* LiNaAg2O2 (C2/c), Pb substituting for Li, 1 in 4: r²SCAN (remark: doubtful: it includes the strain energy of another functional's geometry) substitution energy 2.7 eV
* BaMoO3 (Cmmm), Sc substituting for Mo, under +2% of biaxial strain in the (110) plane (on the ordered crystal's own axes), 25% Sc: rev-vdW-DF2 (remark: doubtful) density of states within about 0.4 eV of the Fermi level 0.291 states/eV per atom
* SiC (Imm2), In atom occupying a Si lattice site (site 2 of 3), 1 in 15: PBEsol+D3(BJ) (remark: doubtful: it includes the strain energy of another functional's geometry) substitution energy 2.1 eV
* Nb₂Mo₂SSe₇ (P3m1), neutral Se monovacancy (site 4 of 7), 36-atom cell: optB88-vdW density of states within about 0.4 eV of the Fermi level 0.370 states/eV per atom
* Ti4CN3 (Pmmm): GGA-PBEsol formation energy -1.7 eV per atom
* w-BN (P63mc), C substituting for N, 4.17% C: PBEsol0 calculated widest gap near the Fermi level 5.795 eV, calculated gap between filled and empty levels 0.000 eV; vs expt.: undoped BN (phase not stated): band gap = 6.4 eV (300 K, indirect)
* (010)-oriented ordered Ta₀.₅Nb₀.₅Al₃ surface (C2/m), 3.8 Å film: GGA-PBEsol surface energy 2.2 J/m²
* Ag (Fm-3m), (111) surface, 12.0 Å film: PET-OMat-S (machine-learned potential) surface energy 0.7 J/m²; vs expt.: Ag (Fm-3m): mean surface energy = 1.13 J/m² (solid-vapor interface)
* (112̄0)-oriented ordered ZnSe₀.₄Te₀.₆ surface (R3m), 4.2 Å film: GGA-PBEsol calculated smallest direct gap 2.383 eV
* Hf2Sn2TeS3Se4, sheet: RPBE formation energy -0.8 eV per atom
* HfWCo2Si2 (Pmc21), (010) surface, 21.2 Å film: AM05 (remark: doubtful: it includes the strain energy of another functional's geometry) surface energy 3.3 J/m²
* (001)-oriented InGaAlN₃ surface (P2₁), 9.8 Å film: PBEsol+D3 electron affinity 4.5 eV